[r2SCAN] melt-quenched amorphous InGaZnO4 (quench rate 3 K/ps), Zn atom (bonded to 5 O at 1.95 to 2.31 Å), non-defective cell, melt-quench realization 5 (remark: such values missed their lab check; a learned potential made the glass): quadrupole coupling C_Q of ⁶⁷Zn = -15.4 MHz, field-gradient asymmetry η = 0.35